Calculated properties

formula & space group & system & method & theoretical bandgap energy [eV] \\
\hline
WMo$_2$S$_6$ & Cm & - & HSE12+SOC & 1.52 \\
VRuIrGa(110) surface & F$\bar{4}$3m & t$_{film}$ = 6.4 Å & BEEF-vdW & 0.00 \\
NbRuRhAl & - & slab model of the (110) surface, about 8 Å thick, with gallium in place of the outermost aluminum & HSE06 & 0.00 \\
Zr$_2$AgAl$_2$(100) surface & P4/mbm & t$_{film}$ = 9.9 Å & HSE06 & 0.00 \\
Nb2Ir2In & P4/mbm & (100) surface, 3.8 Å film & r²SCAN+D3(BJ)+SOC & 0.00 \\
Sc$_2$In$_3$(100) surface & P4/m & t$_{film}$ = 17.7 Å & r²SCAN & 0.00 \\
In5N3P2 & R3m & - & optPBE-vdW & 0.00 \\
Na$_2$TiO$_3$(001) surface & C2/c & t$_{film}$ = 10.0 Å & LAK & 3.78 \\